First-principles data

When O at an interstitial site in low-density amorphous InGaZnO4, ρ = 5.24 g cm⁻³ (at a site where it rests at charge 0 as a peroxide ion, with O bonded to Ga at 1.93 Å, Zn at 2.25 Å, In at 2.48 Å, and O bonded to Zn at 2.11 Å, In at 2.15 Å, Zn at 2.38 Å) is calculated with HSE (remark: a learned potential made the glass; not checked against measurements, and a related check on crystals missed; a single hole may be bound too weakly; one site in one model; a lower form of another sort isn't counted), the charge-state transition level (0/-1) under the CBM is 0.83 eV, the charge-state transition level (-1/-2) under the CBM is 1.50 eV, the charge-state transition level (0/-1) referenced to the VBM is 1.84 eV and the charge-state transition level (-1/-2) referenced to the VBM is 1.16 eV.